Computed values

Crystal; Space group; Case; Theory; Result
orthorhombic Fe2Co3Ni3; No. 47; uniaxial strain ∥ [100]: +2.4%; PBE; "maximum distance from Fe to its first-shell neighbors 2.531 angstrom; mean transverse strain ε_trans -0.877 %"
monoclinic FeCoB2; No. 11; biaxially strained by +2.4% in the (010) plane; PBEsol; "maximum distance from Fe to its first-shell neighbors 2.146 angstrom; strain perpendicular to the (010) plane -2.468 %"
orthorhombic FeNiB2; No. 31; biaxially strained by +1.2% in the (001) plane; PBE; "maximum distance from Fe to its first-shell neighbors 2.123 angstrom; strain perpendicular to the (001) plane -0.952 %"
orthorhombic Sc4Fe2InAl; No. 47; biaxially strained by -2.4% in the (010) plane; PBE; "maximum distance from Fe to its first-shell neighbors 2.716 angstrom; strain perpendicular to the (010) plane 1.722 %"
NiFe; C2/m; +1.5% biaxial strain in the (100) plane; PBE; "maximum distance from Fe to its first-shell neighbors 2.591 angstrom; strain perpendicular to the (100) plane -0.952 %"
orthorhombic Fe2OSe; No. 65; -; PBEsol; maximum distance from Fe to its first-shell neighbors 1.920 angstrom
HFeSe2; Pnnm; +1% biaxial strain in the (001) plane; PBE; "maximum distance from Fe to its first-shell neighbors 2.466 angstrom; strain perpendicular to the (001) plane -0.589 %"
orthorhombic MnFe2Co4Ni5; No. 47; uniaxial strain ∥ [001]: +3.6%; PBEsol; "maximum distance from Fe to its first-shell neighbors 2.492 angstrom; mean transverse strain ε_trans -1.160 %"
MoFeB; Fmmm; +1% biaxial strain in the (001) plane; PBE; "maximum distance from Fe to its first-shell neighbors 2.948 angstrom; strain perpendicular to the (001) plane -0.708 %"
Mn3Fe4Co; C2/m; -2% uniaxial strain along [100]; PBEsol; "maximum distance from Fe to its first-shell neighbors 2.435 angstrom; mean transverse strain ε_trans 0.651 %"
orthorhombic FeSe; No. 67; biaxially strained by +0.5% in the (001) plane; rev-vdW-DF2; "maximum distance from Fe to its first-shell neighbors 2.603 angstrom; strain perpendicular to the (001) plane -0.484 %"
orthorhombic Fe3Co2Ni7; No. 38; uniaxial strain ∥ [001]: -1%; PBEsol; "maximum distance from Fe to its first-shell neighbors 2.483 angstrom; mean transverse strain ε_trans 0.290 %"